{"formula": "acidic hydrolysis of Ge(OH)3-OSiH3 (model cluster for the oxide of SiGe) at its Ge–O bond using H3O⁺ in aqueous medium", "case": "no extra explicit H2O, [etchant] = 1 M, associative mechanism", "xc": "LC-ωPBE-D3(BJ)/SMD//B3LYP-D4", "remark": "this method missed its lab check; with so few waters the separated reactants lie too high, so the etchant seems too reactive", "Gibbs energy of the reactant complex relative to the separated reactants (25 °C) [kJ/mol]": -5.0, "Gibbs energy of the first transition state relative to the separated reactants (Ge-O forms and H transfer, 25 °C) [kJ/mol]": 55.6, "Gibbs energy of the intermediate relative to the separated reactants (adduct, 25 °C) [kJ/mol]": 15.0, "Gibbs energy of the product complex relative to the separated reactants (25 °C) [kJ/mol]": 16.6}
{"formula": "NiSi2(111)/TiN(111) coincidence interface with Si and Ti terminations respectively, Mn on a Si site", "case": "1 solute per 0.88 nm², 7:12 surface unit cell match, twist angle 10.9°, TiN strain -2.8% and -2.8%", "xc": "PBEsol", "remark": "not checked against measurements; an idealized interface, with no sites tried inside the TiN; the solute relaxes over 1 Å off that site", "segregation energy from a substitutional site in bulk NiSi2 (negative if bound) (most stable site) [eV]": -0.11}